an intermediate of the gas-phase ligand exchange HfI4 + Al(CH3)3 → Hf(CH3)I3 + Al(CH3)2I, singlet, with both the old and the new bonds | ωB97X-D3(BJ) | S − S(separated reactants) at 298 K and 1 bar: -189.8 J/(mol K) | length of the additional Hf-Al bond between the two reactants: 2.79 Å | MBO of the extra Hf–Al bond between the two reactants: 0.17 | length of the additional Hf-C bond between the two reactants: 2.59 Å | MBO of the extra Hf–C bond between the two reactants: 0.40 | sum of Hirshfeld atomic charges Σq over the fragment from reactant 1: -0.07 e
amorphous indium gallium oxide with an atomic In:Ga ratio of 1:5, O atom (bonded to 2 In and 2 Ga at 1.86 to 2.36 Å), defect-free, quenched sample 1 | LAK on r2SCAN geometries (remark: such values missed their lab check; a learned potential made the glass) | ¹⁷O quadrupole coupling constant (C_Q): -3.02 MHz
arsenic-doped SnO2 (space group P42/mnm) with 6.25% of the tin substituted (1.7×10²¹ dopant atoms/cm³), periodic array of neutral dopants, at the undoped r2SCAN lattice, site symmetry mmm | r2SCAN (remark: not checked against measurements) | mean radius R1 of the first coordination shell of As: 1.929 Å | shortest As nearest-neighbor distance: 1.927 Å | maximum nearest-neighbor (NN) distance d_max of As: 1.930 Å | off-site displacement of the arsenic atom: 0.00 Å | mean bond distance between the atom to be replaced and its first neighbours in the perfect host crystal: 2.064 Å
amorphous indium gallium oxide with an atomic In:Ga ratio of 3:1, Ga atom (bonded to 4 O; 3.17 Å from the defect) at an O vacancy (charge +2; the missing O was bonded to 1 In and 2 Ga; nearest metals Ga at 2.0 Å, Ga at 2.1 Å, In at 2.2 Å, Ga at 3.2 Å and In at 3.2 Å) | HSE06 on r2SCAN geometries (remark: such values missed their lab check; a learned potential made the glass) | ⁷¹Ga quadrupole coupling C_Q (eQV_zz/h): 20.0 MHz
adsorbate-free W(110), N atom (in C8H22MoN4; bonded to 2 C and Mo, and to W of the surface; N-C 1.45 to 1.47 Å, N-Mo 2.20 Å, N-surface W 2.12 Å) of reacted Mo(NMe2)4 (split into C8H22MoN4 (on W) and 2 × H (on W)), coverage 0.88 per nm² | r2SCAN+rVV10 (remark: other products may be lower) | height h above the top non-H atom of the adsorbate-free slab: 2.2 Å
the reaction Al(CH3)3* → Al(CH3)2* + CH3* on Mo(110) precovered with 5.3 Br per nm², 1.12 nm² cell | rev-vdW-DF2 (remark: this method missed its lab check on clean surfaces' barriers; the layer rearranges into a higher form than its reference, and a lower one may exist) | Ea,app (from the gas-phase reactant): -0.88 eV
α-GaN, phosphorus-nitrogen pair (P(N)–N(i)), in its lowest form at each charge | HSE06 (remark: not checked against measurements) | CTL (+1/0) referenced to the valence band edge, cell volume changed hydrostatically by -1.5%: 1.950 eV | CTL (+1/0) referenced to the valence band edge, cell volume changed hydrostatically by +1.5%: 1.815 eV | CTL (+1/0) referenced to the valence band edge, -2% in-plane biaxial strain on (001): 1.871 eV | CTL (+1/0) referenced to the valence band edge, +2% in-plane biaxial strain on (001): 1.814 eV | thermodynamic transition level (+1/0) relative to the valence band maximum, uniaxial stress along [100] giving -1% strain, energetically preferred orientation: 1.832 eV | thermodynamic transition level (+1/0) relative to the valence band maximum, uniaxial stress along [100] giving +1% strain, energetically preferred orientation: 1.870 eV
gas-phase reaction BH2OH → BHOH + H | ωB97M(2)//PBE0-D3(BJ) (remark: not checked against measurements) | molar enthalpy of reaction at 298 K: 436.2 kJ/mol
a 4-atom Ir cluster on monolayer MoSe2, unreacted with the surface | PBEsol (remark: the same calculation in r2SCAN+rVV10 missed its lab check) | energy of the heaped or upright form less the flat-lying form: -1.54 eV
substitutional Ni at a lattice site 4.0 Å below the ferromagnetic Co(0001) surface | rev-vdW-DF2 | perpendicular height of nickel measured from the outermost atoms of the clean surface: -3.95 Å | shift of Ni from its lattice site: 0.01 Å | nearest Ni–Co separation: 2.45 Å | Bader effective charge of Ni: -0.13 e | change in the slab's magnetic moment: -0.9 μB | largest atomic displacement in the host lattice: 0.01 Å
gaseous c-C6H12, name: cyclohexane | ωB97X-D3(BJ) | q_Hirshfeld per CH2 group: 0.00 e
a-InGaZnO4 (cooling rate 3 K/ps), O atom (of a hydroxyl; neighbours Ga at 1.98 Å (which has 5 O), Ga at 2.04 Å (5 O), Zn at 2.40 Å (5 O); H at 0.963 Å; 0.96 Å from the defect) at interstitial H (charge -1; as a hydroxyl; nearest metals Ga at 2.6 Å, Ga at 2.6 Å, Zn at 3.1 Å, Zn at 3.1 Å and Zn at 3.2 Å) | LAK ΔSCF on r2SCAN geometries (remark: a learned potential made the glass; metals trap two of the electrons, and in HSE06 such forms are almost never as stable as charge +1; includes a lasting rearrangement of the glass; without the cell's charged background, about 0.2 eV higher per unit of positive charge) | ΔEB(O 1s) with respect to the pristine-film O average: 1.77 eV
pair of neutral Br and Xe atoms in vacuum, lowest electronic state found, classical scattering by the repulsive part of the potential, Xe striking Br at rest, by laboratory energy | scalar-relativistic r2SCAN (remark: not checked against measurements) | nuclear stopping cross section per target atom at a projectile energy of 264 eV: 697 eV Å² | nuclear stopping cross section per target atom at a projectile energy of 793 eV: 1270 eV Å² | nuclear stopping cross section per target atom at a projectile energy of 2643 eV: 2270 eV Å² | nuclear stopping cross section per target atom at a projectile energy of 7929 eV: 3550 eV Å²
clean Si(001)-2×1, with one Sn atom just under the site, reaction SiH2Cl2(g) → SiHCl2* + H* (dissociative adsorption) at the two atoms of one dimer (bare Si and bare Si), 2.36 nm² cell | rev-vdW-DF2//r2SCAN+rVV10 (remark: r2SCAN+rVV10 missed its lab check on barriers) | activation energy from the adsorbed state: 0.20 eV | ETS relative to separated reactants: -0.14 eV | activation energy of the reverse reaction: 1.99 eV | Ea,overall (largest energy increase from any state to a later one): 0.20 eV
wurtzite ZnO, arsenic on the zinc site, charge +1, no free-carrier scattering, 1e20 defects/cm³ | HSE06 (partly with r2SCAN force constants) + T-matrix and Boltzmann transport (remark: the same calculation in r2SCAN missed its lab check on dopants that give free carriers; the defect's scattering is probably a little low; the longest shear waves are probably too slow) | mean phonon-defect scattering rate at 0.5 THz (force-constant perturbation only): 0.25 ns⁻¹ | mean phonon-defect scattering rate at 1 THz (force-constant perturbation only): 3.5 ns⁻¹
WSi2 (I4/mmm), interstitial B, most stable site, B next to 4 Si and 4 W | r2SCAN (remark: rough, from a coarse k-mesh) | relaxation volume ΔV_rel: 6.5 Å^3
amorphous MoO3 with an OH density of 4.1 nm⁻², as a model of native Mo oxide, reaction O-H* + Hf(NMe2)4 → O-Hf(NMe2)3* + HNMe2 (Hf(NMe2)4 = tetrakis(dimethylamido)hafnium) at a full inhibitor layer of aniline (bound by aniline + OH* → C6H6N* + H2O; 2.7 per nm²), less one molecule per cell,, 1.46 nm² cell | r2SCAN+rVV10 (remark: not checked against measurements; one patch of a glass that a learned potential made) | energy of the adsorbed products relative to the separated reactants: -2.96 eV | ΔE_rxn (separated reactants → separated products): -2.08 eV
a-Si4O5N2, one NO molecule, at one cell's bottleneck, in a ring of 7 Si, 4 N and 3 O atoms, centred 1.99 Å from the nearest atom of the undisturbed glass, closest contact N to N 2.38 Å | PBE0-D3(BJ) on r2SCAN+rVV10 geometries (remark: not checked against measurements; a learned potential made the glass; the search can miss sites where the gas takes an electron or reacts) | overall permeation barrier along the optimal minimum-energy path (MEP) through the glass, referenced to the isolated gas species: 1.11 eV | diffusion barrier (highest point on the lowest-barrier path through the glass, relative to the lowest-energy site): 1.41 eV
gaseous Sn(OMe)4, name: tetramethoxotin | binary-encounter-Bethe (BEB) theory on Hartree-Fock orbitals with an ωB97M-V threshold (remark: not checked against measurements) | total electron-impact ionization cross section at 100 eV: 20.1 Å² | total electron-impact ionization cross section at 200 eV: 16.6 Å² | total electron-impact ionization cross section at 500 eV: 10.0 Å² | total electron-impact ionization cross section at 1000 eV: 6.16 Å²
pristine Rh(111) surface, reaction AlHMe2 → AlMe2* + H* (dissociative adsorption), 0.99 nm² cell | r2SCAN+rVV10 (remark: not checked against measurements; other bonds change too; r2SCAN+rVV10's magnetism here may be an artefact) | E(product) − E(separated reactants): -3.49 eV
tricarbonyl(2,3-dimethylbutadiene)ruthenium adsorbed on hydroxylated anatase TiO2(001), with 4.7 terminal OH per nm², coverage 0.78 per nm², intact | r2SCAN+rVV10 (remark: the real surface's reconstruction is left out) | minimum H-bond length, surface O-H···O (H···acceptor distance): 1.95 Å | largest change in Ru-C bond length on adsorption: -0.013 Å
dissociation of CH3CCH* into CH2CCH* and H* on Si-terminated hexagonal MoSi2(10-11) | r2SCAN+rVV10//rev-vdW-DF2 (remark: the same calculation in rev-vdW-DF2 missed its lab check) | activation energy from the adsorbed reactant: 0.66 eV | Ea,app (from the gas-phase reactant): -2.19 eV
amorphous SiO2 with 4.1 OH per nm², MoF6 adsorbed on a full inhibitor layer of bis(dimethylamino)dimethylsilane (bound by SiMe2(NMe2)2 + H* → SiC4H12N* + C2H7N; 2.1 per nm²), 1.45 nm² cell | r2SCAN+rVV10 (remark: not checked against measurements; one patch of a glass that a learned potential made; the slab has a lower form) | E_ads of the molecule (negative = bound): -0.64 eV
aqueous [Pb(C2H3O2)(H2O)3]⁺, roughly square pyramidal, singlet, ligand bound by 2 carboxyl O; ligand, in any protonation state: acetate | ωB97M-V/SMD//B3LYP-D4 with no outer waters | minimum Wiberg bond order between Pb and a carboxyl O of the ligand: 0.21 | Pb–O(ligand carboxyl) Wiberg bond order (max.): 0.30 | min. Pb–O(aqua) Wiberg bond order (WBO): 0.21 | maximum Pb–OH₂ Wiberg bond index: 0.22
the reaction TaCl2* + H* → TaCl* + HCl* on N-terminated ε-TaN(10-11) | optB88-vdW//rev-vdW-DF2 (remark: the same calculation in rev-vdW-DF2 missed its lab check; freeing the products takes more than this barrier; probably too high; only an estimate, as no saddle converged; a reactant or product has no intact minimum) | energy barrier measured from the isolated adsorbed reactants: 2.96 eV
amorphous indium zinc oxide with an atomic In:Zn ratio of 1:2, Zn atom (neighbours O at 1.94, 1.97, 2.00 and 2.14 Å; H at 1.97 Å; nearest metal Zn at 2.86 Å; 1.97 Å from the defect) at interstitial H (charge 0; as H on metal; nearest metals Zn at 1.8 Å, Zn at 2.0 Å, In at 2.2 Å, Zn at 3.1 Å and Zn at 3.1 Å) | r2SCAN (remark: a learned potential made the glass; the structure isn't a minimum in HSE06; the isotropic part lacks core polarization; this form is never the stable one in HSE06) | A_iso(⁶⁷Zn): -28.7 MHz | ⁶⁷Zn hyperfine coupling Axx (smallest-magnitude principal value): -24.4 MHz | ⁶⁷Zn hyperfine coupling Ayy (intermediate-magnitude principal value): -27.0 MHz | principal ⁶⁷Zn hyperfine coupling constant of largest magnitude: -34.6 MHz
amorphous Si3N4 (NH2: 4.3 nm⁻², NH: 4.3 nm⁻²), F atom (in C5HF6O2, which has no bond to the surface; bonded to C; one of 6 alike) of reacted hexafluoroacetylacetone (enol) (split into C5HF6O2 (with no bond to the surface) and H (on N)), coverage 0.86 per nm² | PBEsol ΔSCF on r2SCAN+rVV10 geometries (remark: its lab check passed, but had no case like this; one small patch, and a learned potential made the glass; the surface is metastable, as it has a lower form; other products may be lower) | F 1s core-level binding energy (CLBE, from the surface's pre-adsorption vacuum level, aligned to one measured peak): 692.08 eV
polar orthorhombic (Pca21) HfO2 with Y on 6.25% of the cation sites and compensating vacancies on 1.56% of the O sites, (111) film at -3% biaxial strain, one quasi-random Hf30Y2O63 cell | LDA (remark: not checked against measurements) | mean static dielectric constant at fixed strain: 20.8 | εzz^S (static, z along the film normal): 21.7 | average high-frequency dielectric constant ε∞: 5.11 | εa at fixed strain (static, long axis): 18.0 | clamped static relative permittivity along b: 21.7 | static dielectric constant parallel to the polarization axis c at constant strain: 22.6
aqueous-phase Si–O bond scission in the SiO2 model cluster Si(OH)2F-OSi(OH)3 by H2O with the assistance of H2PO4⁻, 3 further explicit waters, etchant at 1 mol/L, associative path | ωB97M-V/SMD//B3LYP-D4 (remark: this method missed its lab check) | ΔGRC relative to isolated reactants (T = 25 °C): -16.9 kJ/mol | free energy of the Si–O bond-forming transition state TS1 relative to the isolated reactants at 25 °C: 23.3 kJ/mol | free-energy difference at 25 °C (first intermediate, an adduct, minus separated reactants): 11.9 kJ/mol | ΔG of the second intermediate vs. separated reactants (adduct, 25 °C): 24.6 kJ/mol | Gibbs free energy of TS3 (H transfer) relative to the separated reactants at 25 °C: 43.3 kJ/mol | free energy of adduct intermediate IM3 with respect to the isolated reactants at 25 °C: 37.0 kJ/mol
single argon atom on an unsupported h-BN monolayer missing one nitrogen atom, the relaxed defect's two sides differ, and one is called the upper | transition-state theory on HSE06-D3(BJ) on r2SCAN+rVV10 geometries (remark: not checked against measurements; rough, by a factor of ten or more; no tunnelling) | log10 of the permeation rate per pore in s⁻¹ from the gas at 1 bar and 25 °C: -142.0 | log10 of the permeation rate per pore in s⁻¹ from the gas at 1 bar and 400 °C: -59.7
diffusion of the interstitial H along the coincidence interface of Al3Sc(111) with O-terminated α-quartz SiO2(0001), matched at 3:4 surface cells, rotated by 30°, SiO2 strained by 1.7% and 1.7% | RPBE (remark: the same calculation in r2SCAN missed its lab check; an idealized interface; a lower structure may exist) | defect segregation energy, E_seg, from the Al3Sc bulk to the boundary (negative for attraction): -1.23 eV
bare TiN(100), F atom (in F5Mo; bonded to Mo, and to Ti of the surface; one of 4 alike) of the adsorbed product of the step MoF6 → MoF5* + F*, coverage 0.86 per nm² | r2SCAN on r2SCAN+rVV10 geometries (remark: the program warned about the relaxation's electronic state; may be in another magnetic state; the product may have lower forms) | Bader charge on F in the ground state: -0.72 e | highest minus lowest initial-state F 1s core-level shift (CLS) among like atoms: 0.08 eV